Computed values

When V4N2AsSb [P-6m2] (on the lattice of Ti4N2AsSb) is calculated with LAK, the theoretical band gap is 0.00 eV.
When Cs3Au3P2 [R-3m] is calculated with PBEsol+D3, the volume is 29.4 Å³ per atom.
We ran optPBE-vdW on Sc3AlGeO8 [Cm] and found that its electron effective mass is 0.81 electron masses.
We ran PBEsol on CsBH4 [F-43m] and found that its theoretical band gap is 5.44 eV.
We ran PBEsol on ordered ZnTe0.5Se0.5 [Cm] (+1.6% biaxial strain in the (001) plane) (remark: doubtful) and found that its mean electronic relative permittivity is 6.908 and its long-wavelength refractive index (mean over directions) is 2.628.
We ran PET-OMat-S (machine-learned potential) on LiSrBi [P4/nmm] and found that its bulk modulus is 29 GPa.
When ZrTiAg [I4mm] is calculated with rev-vdW-DF2 (remark: without LO-TO splitting), the highest zone-center phonon is 245 cm⁻¹.
We ran PET-OMat-S (machine-learned potential) on Ti4IrPd [P4/mmm] and found that its lowest optical phonon at the zone centre (negative if imaginary) is 91.35 cm⁻¹.
When Na2TlBiBr6 [R3] is calculated with HSE06, the theoretical band gap is 3.70 eV.
We ran r²SCAN on PtMn [P4/mmm] (-1.6% uniaxial strain along [001]) and found that its density is 14.08 g/cm³, its mean distance to the nearest neighbour is 2.708 Å, its shortest distance from Pt to its first shell of neighbours is 2.708 Å, its longest distance from Pt to its first shell of neighbours is 2.861 Å and its mean transverse strain is 0.706 %.
We ran r²SCAN on Hf2Mo3Pt [R-3m] and found that its density of states within about 0.2 eV of the Fermi level is 0.859 states/eV per atom.
We ran LDA on SnIn2Se4 [R-3m] and found that its volume is 24.6 Å³ per atom.
When HfHgTe2 [P3m1] is calculated with HSE06 (remark: doubtful: it includes the strain energy of another functional's geometry), the formation energy is -0.73 eV per atom.
We ran PBEsol on HSE06 bands + SOC on ordered Ga0.75Al0.25N [Amm2] and found that its electron mobility at 300 K (mean over directions) is 1597 cm²/(V s), its electron mobility at 300 K (along the stress) is 1558 cm²/(V s), its electron mobility at 300 K (across the stress, on average) is 1617 cm²/(V s), its hole mobility at 300 K (mean over directions) is 75.21 cm²/(V s), its hole mobility at 300 K (along the stress) is 67.83 cm²/(V s) and its hole mobility at 300 K (across the stress, on average) is 78.90 cm²/(V s). Experimentally, Ga0.75Al0.25N (alloy, amorphous) has an electron mobility of 63.1 cm²/(V s) (film, 4.6e+10 carriers per cm³, Hall mobility, undoped, pulsed laser deposited).
When CsKC8N6 [Cm] is calculated with PET-MAD-S 1.6 (machine-learned potential), the bulk modulus is 11 GPa.
We ran vdW-DF-cx on SrCaNI [P-3m1] and found that its bulk modulus is 53 GPa.